First-principles data

Within PBEsol, LiNa3B4O8 (P1, #1) (remark: doubtful: the cell and its end members may not have kept one structure) is found to have an E_mix (ref. LiBO2 and NaBO2, both P21/c) of 16.48 meV/atom.